DFT results

methyl-terminated OSG (SiCOH) with Me/Si ≈ 0.67 (Si<sub>27</sub>C<sub>18</sub>O<sub>45</sub>H<sub>54</sub> cell), reaction Si-CH3 + CH3OH → Si-OCH3 + CH4 of one molecule with one Si-CH3 bond, at one 1.83 Å bond picked for a low transition state, with the attacked Si bonded to 3 O and 1 C, and the leaving C to 3 H and 1 Si at angles of 111°, 111° and 111° to the bond, before the molecule comes by r2SCAN+rVV10 (remark: the glass is a bond-switching model) => Bader effective charge of the Si being attacked 3.15 e, Bader charge on the leaving C atom -0.69 e
Si [Fd-3m], ordered alloy with B on 1 of 32 Si sites, neutral Si31B cell of symmetry I-43m by DFT (PBEsol) => mean lattice parameter ⟨a⟩ (host-cell basis) 5.382 Å
bare Cu(111), Mo atom (in ClMoO2; bonded to 2 O and Cl, and to Cu of the surface) of the adsorbed product of the step MoO2Cl2 → MoO2Cl* + Cl*, coverage 1.14 per nm² by RPBE ΔSCF on r2SCAN+rVV10 geometries (remark: not checked against measurements; the product may have lower forms; less sure for a transition metal in a compound) => Mo 3d5/2 CLS (reference: Mo bonded to 2 O and 2 Cl in MoO<sub>2</sub>Cl<sub>2</sub> gas, adsorbate-free surface WF added) -5.16 eV
α-quartz SiO2 [P3221], Al on Si's site next to Ge on Si's site, charge 0, spin 1/2, about C1 symmetry, nucleus: Al with 4 O at 1.69 to 1.84 Å, part of the defect, 1.84 Å from the atom with the most spin by PBEsol on HSE06 geometries (remark: HSE06, which gave the structure, may spread the hole too far; the isotropic part lacks core polarization) => isotropic ²⁷Al HFCC -23.2 MHz, axial hyperfine coupling constant b of ²⁷Al with A∥ = a + 2b 0.30 MHz
TiN(111) covered by a complete O layer continuing the N sublattice, with H on one third of the O atoms, butanal adsorbed, 0.93 nm² cell by transition-state theory on r2SCAN+rVV10 (remark: not checked against measurements) => Arrhenius parameter E<sub>a</sub> of molecular desorption at 250 °C 0.68 eV, log10 of the pre-exponential for desorption of the adsorbed molecule without reaction, in s⁻¹, at 250 °C 17.3, log10 of the rate constant for non-dissociative desorption in s⁻¹ at 150 °C 9.2, log10 of the rate constant for non-dissociative desorption in s⁻¹ at 250 °C 10.7, log10 of the rate constant for non-dissociative desorption in s⁻¹ at 350 °C 11.8, log10 of the rate constant for non-dissociative desorption in s⁻¹ at 450 °C 12.5
amorphous In-Ga-Zn oxide (In:Ga:Zn = 5:1:3), In atom (bonded to 6 O; 2.69 Å from the defect) (the higher in coupling of 2 such) at interstitial H (charge +1; as a hydroxyl; nearest metals Zn at 2.2 Å, Ga at 2.5 Å, In at 2.7 Å, In at 2.7 Å and In at 2.7 Å) by r2SCAN meta-GGA (remark: such values missed their lab check, which had only other elements; a learned potential made the glass; the structure isn't a minimum in HSE06) => quadrupole coupling constant C_Q of ¹¹⁵In 226 MHz, η<sub>Q</sub> 0.77
amorphous InGaZnO<sub>4</sub> (a-InGaZnO<sub>4</sub>), O atom (neighbours Ga at 1.89 Å (which has 5 O), In at 2.04 Å (4 O), In at 2.25 Å (6 O); 4.06 Å from the defect) at an O vacancy holding one H (charge 0; as H on metal; the missing O was bonded to 1 In and 3 Zn; nearest metals Zn at 1.7 Å, Zn at 1.9 Å, Zn at 2.6 Å, In at 2.7 Å and Ga at 3.2 Å) by HSE06 on r2SCAN geometries (remark: a learned potential made the glass; this form is never the stable one in HSE06) => s-like net spin within the atom's PAW radius 0.007 electrons, p-electron spin moment of the atom within its PAW sphere 0.124 electrons
gas-phase ion-pair formation e⁻ + PhCN → C7H4N⁺ (SMILES N#Cc1[c]cccc1) + H⁻ + e⁻, parent molecule: benzonitrile by r2SCAN-D4//ωB97X-D3(BJ) (remark: not checked against measurements) => thermochemical threshold E<sub>th</sub>(0 K) 12.99 eV
Ge(001) with an overlayer of Al<sub>2</sub>O<sub>3</sub>, Al atom (bonded to 4 O at 1.72 to 1.78 Å; 5.6 Å into the amorphous Al2O3 from the interface) in a stack by HSE06 ΔSCF (remark: atoms' shifts narrowly missed their lab check; one small model of the interface; the frozen core made Al's shifts 12% off in test molecules) => core-level shift (CLS) of Al 2p from its mean binding energy at interior sites of the amorphous Al<sub>2</sub>O<sub>3</sub> -0.53 eV
rutile titanium dioxide, aluminum substitutional on titanium, with the pure elements as reservoirs by rev-vdW-DF2 with HSE06 band edges (remark: not checked against measurements) => formation energy with the Fermi level at midgap 1.31 eV, energetically most favorable charge state, Fermi level halfway between VBM and CBM -1 e
H-transfer step from adsorbed MoHOF<sub>3</sub> to the Mo(110) surface, MoHOF<sub>3</sub>* → MoOF<sub>3</sub>* + H* by RPBE//rev-vdW-DF2 (remark: this method puts whole depositions too far uphill) => reaction energy with each species adsorbed separately -0.89 eV
ligand substitution in water ([Au(H<sub>2</sub>O)<sub>2</sub>]⁺ + C<sub>2</sub>H<sub>7</sub>NO ⇄ [Au(C<sub>2</sub>H<sub>7</sub>NO)(H<sub>2</sub>O)]⁺ + H<sub>2</sub>O), ligand, in any protonation state: ethanolamine by ωB97M-V/SMD//B3LYP-D4 with 12 explicit outer waters (remark: this method missed its lab check; the method's mean absolute error on like measurements is 1.8 log units) => common logarithm of the equilibrium binding constant at 25 °C 9.8, standard Gibbs free energy of reaction at 25 °C -55.7 kJ/mol
amorphous Ga2O3, Ga atom (bonded to 5 O; 3.22 Å from the defect) at an O vacancy (charge +2; the missing O was bonded to 3 Ga; nearest metals Ga at 2.6 Å, Ga at 2.8 Å, Ga at 2.8 Å, Ga at 3.0 Å and Ga at 3.2 Å) by LAK on r2SCAN geometries (remark: such values missed their lab check; a learned potential made the glass) => quadrupole interaction constant C_Q of the ⁷¹Ga nucleus -7.7 MHz
cyclo[C(CHC)CHCHCHCH] adsorbed on Ru(10-11) by rev-vdW-DF2 (remark: this method missed its lab check) => formation energy referenced to gas-phase CH<sub>4</sub> and H<sub>2</sub> 5.19 eV
free-standing HfO<sub>2</sub> slab (parent phase: cubic Fm-3m, orientation: (100), cation layers: 6), bare, held to its symmetry by r2SCAN+rVV10 (remark: not checked against measurements; keeps its phase only while its symmetry is held) => mean surface M–(μ_2-O) bond distance 1.95 Å, average q<sub>Bader</sub> of surface O bound to 2 cations -1.20 e, mean surface M–(μ_4-O) bond distance 2.24 Å, average q<sub>Bader</sub> of surface O bound to 4 cations -1.39 e
reaction [Ce(C<sub>2</sub>HO<sub>4</sub>)(H<sub>2</sub>O)<sub>7</sub>]²⁺ ⇌ [Ce(C<sub>2</sub>O<sub>4</sub>)(H<sub>2</sub>O)<sub>6</sub>]⁺ + H<sub>2</sub>O + H⁺ in aqueous solution, ligand, in any protonation state: oxalate by PBE0-D3(BJ)/SMD//B3LYP-D4 with no outer waters and a literature proton hydration energy (remark: the same calculation in ωB97M-V/SMD missed its lab check; the method's mean absolute error on like measurements is 4.1 log units) => pKa (25 °C) -1.0
AlN(0001), with NH2 on three in four of the top Al atoms and NH3 on the rest, trimethoxy(propyl)silane adsorbed, 1.00 nm² cell by HSE06-D3(BJ)//r2SCAN+rVV10 (remark: not checked against measurements; the polar slab has an unscreened field) => non-dissociative adsorption energy (negative if bound) -0.80 eV
the reaction CCHCHCHCHC* → CCHCHCCHC* + H* on Si-terminated C54-TiSi2(111) by rev-vdW-DF2 (remark: this method missed its lab check; the surface itself rearranges; the barrier may be far too high, as the path may not begin at the reactant's lowest pose) => forward activation barrier from the adsorbed reactant 1.20 eV
rutile TiO<sub>2</sub> with 1 Ti replaced by Sn in a supercell of 8 formula units, (001) film at +2% biaxial strain, space group P1 by DFT (PBEsol) (remark: not checked against measurements) => computed VBM–CBM gap 2.02 eV
gas-phase reaction Rh(hfac)(CO)2 → Rh(hfac)(CO) + CO, hfac: hexafluoroacetylacetonate by a collision-limit estimate on ωB97M-V//PBE0-D3(BJ) with Lindemann falloff (remark: not checked against measurements) => log k upper limit (base 10, k in s⁻¹) at 300 °C and 100 Pa N<sub>2</sub> 0.2
Ga-terminated GaAs(001) capped with HfO<sub>2</sub>, O atom (bonded to 1 Ga at 1.85 Å and 2 Hf at 2.03 to 2.19 Å; 1.2 Å into the amorphous HfO2 from the interface) in a stack by r2SCAN ΔSCF on HSE06 geometries (remark: atoms' shifts narrowly missed their lab check; one small model of the interface) => core-level shift (CLS) of O 1s from its mean binding energy at interior sites of the amorphous HfO<sub>2</sub> 0.05 eV
the gas-phase ion-pair formation e⁻ + SiH2Me → SiHMe⁺ + H⁻ + e⁻ by r2SCAN-D4//ωB97X-D3(BJ) (remark: not checked against measurements) => thermochemical threshold E<sub>th</sub>(0 K) 10.53 eV
gaseous BCl2(NHMe), name: dichloro(methylamino)borane by ωB97M-V//ωB97X-D3(BJ) => contribution of nitrogen 2p atomic orbitals to the molecular orbital that loses an electron on vertical ionization 61 %, contribution of chlorine 3p atomic orbitals to the molecular orbital that loses an electron on vertical ionization 21 %, contribution of hydrogen 1s atomic orbitals to the molecular orbital that loses an electron on vertical ionization 9 %, contribution of carbon 2p atomic orbitals to the molecular orbital that loses an electron on vertical ionization 4 %, RMS radius of the orbital vacated by vertical ionization 1.7 Å
P2(ads) on Al-terminated CuAl<sub>2</sub>(001), θ phase by RPBE//rev-vdW-DF2 (remark: the same calculation in rev-vdW-DF2 missed its lab check; the surface itself rearranges; some starts fell apart, so it may be short-lived) => formation energy referenced to gas-phase PH<sub>3</sub> and H<sub>2</sub> -1.28 eV